Simulation summary

formula & space group & method & remark & result & measured \\
\hline
Ca$_3$ZnAl$_3$Ge$_2$ & No. 189 & PBEsol & - & formation energy -0.5 eV/atom & - \\
SrGa$_3$ & No. 166 & PET-OMat-S (machine-learned potential) & - & formation energy -0.3 eV/atom & - \\
Sr$_2$Ir$_3$Ag & No. 166 & PET-OMat-S (machine-learned potential) & without LO-TO splitting & highest-frequency Γ mode without LO–TO splitting 195 1/cm & - \\
Ti$_5$Ir & No. 65 & HSE06 & doubtful: it includes the strain energy of another functional's geometry & formation energy -0.4 eV/atom & - \\
Mg$_2$GeO$_4$ & No. 74 & HSE06 & - & calculated direct band gap 4.964 eV & Mg2GeO4 (spinel, Fd-3m): optical gap = 5.1 eV (film, spectroscopic ellipsometry) \\
ZrMo$_2$Si$_6$ & No. 21 & r2SCAN & - & V/N 14 Å3/atom & - \\
Be3Zn3S5Se & P3m1 & LDA & doubtful: it includes the strain energy of another functional's geometry & formation energy -0.9 eV/atom & - \\
TaV$_2$C$_3$ & No. 129 & PET-OMat-S (machine-learned potential) & without LO-TO splitting & highest-frequency Γ mode without LO–TO splitting 710 1/cm & - \\